{"compound": "Hg2MgZnSe4", "space_group": "C2", "method": "HSE", "mean atomic volume [A^3/atom]": 26.9}
{"compound": "Ba₂C₂I", "space_group": "#15", "method": "GGA-PBEsol", "E_form [eV atom⁻¹]": -0.63}